First-principles data

formula  space group  method  remark  energy of mixing from YAgS2 and YAuS2 in the P2/m structure [meV/atom]
AgAuS4Y2  Pm, #6  HISS  doubtful: the cell and its end members may not have kept one structure  3.188